Crystal & Space group & Method & Optical permittivity ε_opt & min. optical phonon freq. (Γ point) [cm⁻¹] & Maximum phonon frequency ω_max at Γ (with NAC) [cm⁻¹] & Average frequency ω_avg of the polar lattice vibrations [cm⁻¹] \\
\hline
orthorhombic InN₄NbTi & Ima2, No. 46 & r2SCAN & 9.69 & 60 & 828 & 72 \\